{"compound": "a-Si₃N₄ with 4.3 NH₂/nm² and 4.3 NH/nm²", "system": "reaction [C11H19O2]* + MoCl5 → Cl* + [C11H19O2]MoCl4 at a full inhibitor layer of 2,2,6,6-tetramethyl-3,5-heptanedione (enol) (bound by Hthd + NH2* → C11H19O2* + NH3; 1.7 per nm²), less one molecule per cell,, 1.16 nm² cell, gas at 10 Pa", "method": "transition-state theory on optB88-vdW//r2SCAN+rVV10", "remark": "not checked against measurements; a higher saddle may lie on the way; from a constrained structure, not a true saddle; its edge-sharing tetrahedra may be unusually reactive; its electronic state is in doubt; one patch of a glass that a learned potential made; the adsorbed precursor is ionized, so this holds only at about one per cell; the reference layer relaxed to a lower form; the slab has a lower form; with estimated vibrations", "base-10 logarithm of the per-site net rate in s⁻¹ at 250 °C, assuming no competing reactions": -24.4, "base-10 logarithm of the per-site net rate in s⁻¹ at 400 °C, assuming no competing reactions": -19.4, "base-10 logarithm of the per-site net rate in s⁻¹ at 550 °C, assuming no competing reactions": -16.2}
{"compound": "clean molybdenum (110) surface", "system": "reaction MoO2Cl2 → MoO2Cl2* (between the inhibitors) at a full inhibitor layer of 1-hexyne (bound by BuCCH → C6H9* + ½ H2; 5.9 per nm²), less one molecule per cell,, 1.54 nm² cell, gas at 10 Pa", "method": "transition-state theory on rev-vdW-DF2//r2SCAN+rVV10", "remark": "not checked against measurements; from a constrained structure, not a true saddle; the top may be a constrained point on the way into the layer; with estimated vibrations", "base-10 logarithm of the per-site net rate in s⁻¹ at 250 °C, assuming no competing reactions": -2.8, "base-10 logarithm of the per-site net rate in s⁻¹ at 400 °C, assuming no competing reactions": -2.3, "base-10 logarithm of the per-site net rate in s⁻¹ at 550 °C, assuming no competing reactions": -1.9}
{"compound": "clean copper (111) surface", "system": "reaction RuO4 → RuO3* + O* at a full inhibitor layer of HCOOH (bound by HCOOH → CHO2* + ½ H2; 6.7 per nm²), less one molecule per cell,, 1.48 nm² cell, gas at 10 Pa", "method": "transition-state theory on r2SCAN+rVV10", "remark": "not checked against measurements; from a constrained structure, not a true saddle; the inhibitors move aside, over an unknown barrier; the product can fall back, so it assumes a further step that takes 1 s; with estimated vibrations", "base-10 logarithm of the per-site net rate in s⁻¹ at 150 °C, assuming no competing reactions": 3.0, "base-10 logarithm of the per-site net rate in s⁻¹ at 250 °C, assuming no competing reactions": 3.4, "base-10 logarithm of the per-site net rate in s⁻¹ at 350 °C, assuming no competing reactions": 3.0}
{"compound": "amorphous TiO2 with 4.1 OH per nm²", "system": "reaction Ru(tmm)(CO)3 → Ru(tmm)(CO)2* + CO (Ru(tmm)(CO)3 = tricarbonyl(trimethylenemethane)ruthenium) at a full inhibitor layer of bis(dimethylamino)dimethylsilane (bound by SiMe2(NMe2)2 + H* → SiC4H12N* + C2H7N; 2.0 per nm²), 1.46 nm² cell, gas at 10 Pa", "method": "transition-state theory on r2SCAN+rVV10", "remark": "not checked against measurements; one patch of a glass that a learned potential made; with estimated vibrations", "base-10 logarithm of the per-site net rate in s⁻¹ at 150 °C, assuming no competing reactions": -16.7, "base-10 logarithm of the per-site net rate in s⁻¹ at 250 °C, assuming no competing reactions": -13.7, "base-10 logarithm of the per-site net rate in s⁻¹ at 350 °C, assuming no competing reactions": -11.6}